First-principles data

With DFT-r2SCAN, we obtain for YAg3Zn2 (P6/mmm) a theoretical density of 7.94 g/cm3 and a total density of states (TDOS) at EF of 0.57 per eV per atom.

With DFT-r2SCAN, we obtain for CuAuGa8 (Cmmm) a mean absorption cross section per unit volume of a small sphere in water at wavelengths from 700 to 1350 nm of 2.2 μm² per μm³ and a mean absorption cross section per unit volume of a small sphere in water at wavelengths from 400 to 700 nm of 8.0 μm² per μm³.